DFT results

## Pb2Zn3CdO6 (C2)
AM05 results
average volume per atom: 13.2 Å^3/atom

## CuPd2Sn (I4/mmm, no. 139)
TM results
average volume per atom: 15.1 Å^3/atom

## Hg2LiSe2Te2Tl (C2, no. 5)
GAM results
average volume per atom: 34.8 Å^3/atom

## Nb2Si6W (C222, no. 21)
PBEsol results
average volume per atom: 14.0 Å^3/atom

## BiCu2O6Y (R3, no. 146)
r2SCAN+rVV10 results
remark: doubtful
average volume per atom: 11.0 Å^3/atom

## Ga2GeRu2 (P-3m1, no. 164)
HSE06 results
average volume per atom: 15.4 Å^3/atom

## C3Mg2N6Zn (C2/m, no. 12), at 8 gigapascals
PBEsol results
average volume per atom: 9.8 Å^3/atom

## NiPtBr6 (R-3)
BLYP results
remark: not the ground state
average volume per atom: 27.5 Å^3/atom

## NbSbTa2 (P4_2/mmc, no. 131)
LDA results
average volume per atom: 17.7 Å^3/atom

## BaCaNi (P21/m), -1% uniaxial strain along [100]
GAM results
average volume per atom: 36.1 Å^3/atom

## NiAs-type scandium monotelluride (P6_3/mmc, no. 194)
HSE06 results
average volume per atom: 25.4 Å^3/atom

## Ta5W (P-3m1, no. 164), at 16 gigapascals
LDA results
average volume per atom: 15.7 Å^3/atom